At the r2SCAN+rVV10//rev-vdW-DF2 level, COOH(ads) → CO2(ads) + H(ads) on the Ru(10-11) surface (remark: not checked against measurements) shows a ΔEr (each adsorbed species calculated separately) of -0.46 eV.

At the r2SCAN+rVV10//rev-vdW-DF2 level, the reaction NiCp(NO)* → Ni(NO)* + (Cp)* on Al/Ni-terminated NiAl(110) (remark: this method puts whole depositions too far uphill) shows a ΔEr (each adsorbed species calculated separately) of 1.33 eV.

According to optB88-vdW//rev-vdW-DF2, the reaction Al(Me-amd)I* → Al(Me-amd)* + I* on Al/Sc-terminated Al3Sc(111) (Me-amd: N,N'-dimethylacetamidinate) (remark: this method puts whole depositions too far uphill) has a ΔEr (each adsorbed species calculated separately) of 0.08 eV.

At the optB88-vdW//r2SCAN+rVV10 level, the reaction Ru(chd)(CO)2* + H2 → Ru(chd)(CO)(H2)* + CO on methylated amorphous SiO2 (a model of SiOCH), with 2.8 Si-CH3 and 1.4 OH per nm², carrying the product of Ru(chd)(CO)3 → Ru(chd)(CO)2* + CO (1.45 nm² cell) (remark: not checked against measurements; one patch of a glass that a learned potential made; the slab may have a lower form) shows a ΔEr for forming the adsorbed products from the non-interacting reactants of 1.29 eV, a reaction energy from the separated reactants to the separated products of 1.50 eV and a desorption energy E_des of the gas-phase product of 0.21 eV.

At the rev-vdW-DF2 level, CCHCHCHC(C)O(ads) → CCHCHCC(C)O(ads) + H(ads) on the Ir(211) surface (remark: not checked against measurements) shows a ΔEr (each adsorbed species calculated separately) of -0.13 eV.

According to optB88-vdW//rev-vdW-DF2, MoH(CO)(ads) → Mo(CO)(ads) + H(ads) on the Mo(110) surface (remark: this method puts whole depositions too far uphill) has a ΔEr (each adsorbed species calculated separately) of 0.16 eV.

At the r2SCAN+rVV10 level, the reaction AlMe3 → C3H8Al* + H* (by C-H scission; AlMe3 = trimethylaluminium) at a full inhibitor layer of (dimethylamino)trimethylsilane (bound by SiMe3(NMe2) → SiC5H14N* + ½ H2; 2.0 per nm²) on clean W(110) surface (1.48 nm² cell) (remark: not checked against measurements; other bonds change too) shows a ΔEr for forming the adsorbed products from the non-interacting reactants of -2.50 eV.

At the optB88-vdW//rev-vdW-DF2 level, the reaction CH3CH2CHC* → CH3CHCHC* + H* on Rh(111) (remark: not checked against measurements) shows a ΔEr (each adsorbed species calculated separately) of 0.10 eV.

At the r2SCAN+rVV10//rev-vdW-DF2 level, the reaction C6H6* → cyclo[CCHCHCHCHCH]* + H* on Si-terminated C49-TiSi2(021) (axes a < c < b) (remark: not checked against measurements) shows a ΔEr (each adsorbed species calculated separately) of -0.51 eV.

At the ωB97M-V//r2SCAN+rVV10 level, the reaction Mo(cht)(CO)3 → Mo(cht)(CO)2* + CO (Mo(cht)(CO)3 = tricarbonyl(cycloheptatriene)molybdenum) at a full inhibitor layer of (dimethylamino)trimethylsilane (bound by SiMe3(NMe2) + H* → SiC3H9* + C2H7N; 2.7 per nm²), less one molecule per cell, on a-Al2O3 slab with 7.2 surface OH per nm² (1.11 nm² cell) (remark: not checked against measurements; one patch of a glass that a learned potential made; the slab has a lower form) shows a ΔEr for forming the adsorbed products from the non-interacting reactants of -0.51 eV and a reaction energy from the separated reactants to the separated products of -0.18 eV.

At the r2SCAN+rVV10 level, the reaction SiH2I2 → SiH2I* + I* on amorphous Si3N4, surface groups: 4.3 NH2/nm² + 4.3 NH/nm² (1.16 nm² cell) (remark: not checked against measurements; its edge-sharing tetrahedra may be unusually reactive; one patch of a glass that a learned potential made; the slab has a lower form) shows a ΔEr for forming the adsorbed products from the non-interacting reactants of -1.03 eV.

At the rev-vdW-DF2 level, the reaction Ti(NH2)* → Ti(NH)* + H* on N/Ti-terminated TiN(100) (remark: this method puts whole depositions too far uphill) shows a ΔEr (each adsorbed species calculated separately) of 0.52 eV.

According to r2SCAN+rVV10, the reaction AlHMe2 → AlHMe* + Me* (AlHMe2 = hydridodimethylaluminium) on clean Cu(111) surface (0.88 nm² cell) (remark: not checked against measurements) has a ΔEr for forming the adsorbed products from the non-interacting reactants of -1.53 eV.

According to optB88-vdW//r2SCAN+rVV10, the reaction aniline → NHPh* + H* (by N-H scission) on amorphous WO3 with 4.1 × 10¹⁴ OH/cm² (model of W native oxide) (1.46 nm² cell) (remark: not checked against measurements; one patch of a glass that a learned potential made) has a ΔEr for forming the adsorbed products from the non-interacting reactants of -0.58 eV.

According to rev-vdW-DF2, the reaction SiH3F* → SiH2F* + H* on Si-terminated tetragonal WSi2(112) (remark: not checked against measurements) has a ΔEr (each adsorbed species calculated separately) of -1.11 eV.

At the PBE0-D3(BJ) on r2SCAN+rVV10 geometries level, the reaction La-O + HF → La-F + H-O of one molecule with one La-O bond in a-La2Si2O7 (mean over 3 typical bonds) (remark: the same calculation in r2SCAN+rVV10 missed its lab check on reaction energies; a learned potential made the glass; the search is unsure in glasses with a metal; many such bonds gave no path) shows a reaction energy ΔE referenced to the isolated molecule and the bare glass, negative if favorable of -0.55 eV.

According to r2SCAN+rVV10//rev-vdW-DF2, the reaction SiFN(CH3)2* → N(CH3)2* + SiF* on Si-terminated CoSi2(111) (remark: not checked against measurements) has a ΔEr (each adsorbed species calculated separately) of -0.18 eV.

At the RPBE//rev-vdW-DF2 level, the reaction CH3NH* → CH2NH* + H* on Si-terminated tetragonal MoSi2(112) (remark: not checked against measurements) shows a ΔEr (each adsorbed species calculated separately) of 0.46 eV.